Crystal & Case & Method & Remark & Result \\
\hline
rock salt GaN with Zn on 25% of the cation sites and Nb on 12.5% of the cation sites & stress-free, one quasi-random Ga30Zn12Nb6N48 cell & DFT (PBEsol) & not checked against measurements & lattice parameter a 4.286 Å \\
germanium & boron interstitial & r2SCAN with HSE06 band edges & a lower state may be missing; this method missed its lab check & lowest stable charge state q -1 e \\
In-Ga-Zn oxide (amorphous, 1:3:2 metal atomic ratio) & O atom (bonded to 3 In and 1 Zn; 3.78 Å from the defect) at interstitial H (charge -1; as H on metal; nearest metals Zn at 1.8 Å, In at 1.9 Å, Ga at 2.7 Å, In at 3.2 Å and Ga at 3.2 Å) & r2SCAN meta-GGA & such values missed their lab check; a learned potential made the glass; usually not the lowest form at this charge & C_Q(¹⁷O) 2.58 MHz; asymmetry parameter of the nuclear quadrupole interaction 0.74 \\
brookite TiO2 with 4 Zr for Ti in 8 formula units & one quasi-random cell, stress-free, space group P1 & r2SCAN+rVV10 & not checked against measurements; the brookite cell is partly reconstructed; the brookite cell's phonons weren't tested & average bond length at the Zr sites 2.112 Å; effective coordination number of Zr 6.3; average bond length at the Ti sites 1.947 Å; effective coordination number of Ti 5.5 \\
gallium nitride & lithium-for-gallium substitution & r2SCAN meta-GGA & this charge state isn't settled & QTAIM charge of the Li atom with the defect in the 0 charge state 0.88 e \\
the gas-phase dissociative ionization e⁻ + NCO → CN + O⁺ + 2 e⁻ & parent molecule: the neutral radical of the isocyanato ligand & ωB97M-V//ωB97X-D3(BJ) & not checked against measurements; unsure, as CCSD(T) disagrees & 0 K thermochemical threshold energy 19.95 eV \\
[Hg(H$_{2}$O)$_{6}$]^2+ + C$_{3}$H$_{4}$N$_{2}$ <=> [Hg(C$_{3}$H$_{4}$N$_{2}$)(H$_{2}$O)$_{5}$]^2+ + H$_{2}$O (aqueous) & ligand, in any protonation state: pyrazole & ωB97M-V/SMD//B3LYP-D4 with 12 explicit outer waters plus a DLPNO-CCSD(T) correction found without them & the same calculation in ωB97M-V/SMD missed its lab check; the method's mean absolute error on like measurements is 2.3 log units & log₁₀ K$_{bind}$ (25 °C) 6.1 \\
a shorted capacitor of tetragonal (P4mm) BaTiO3 (001) between RuO2-ended SrRuO3(001) electrodes & 17 cation planes thick, ending in BaO, cubic perovskite SrRuO3 strained to fit the film, abrupt single-domain model, with Pb in place of all the outermost cations at its top interface & r2SCAN+rVV10 & not checked against measurements; sensitive to spin; a band edge is near the Fermi level in r2SCAN+rVV10, so carriers may spill into the film; such voltages were far off in lab checks, mostly with the wrong sign & built-in bias V$_{bi}$ (TE minus BE electron barrier, D = 0) -0.07 V \\